Simulation summary

1. amorphous InGaZnO4 with a low mass density of 5.24 g cm⁻³, O atom (bonded to 2 In, 1 Ga and 1 Zn; 2.40 Å from the defect) at an O vacancy holding one H (charge +1; as H on metal; the missing O was bonded to 2 In, 1 Ga and 1 Zn; nearest metals Ga at 1.8 Å, Zn at 2.0 Å, In at 2.5 Å, In at 3.1 Å and In at 3.7 Å): HSE06 on r2SCAN geometries (remark: such values missed their lab check; a learned potential made the glass) ¹⁷O NMR quadrupolar coupling parameter C_Q 1.76 MHz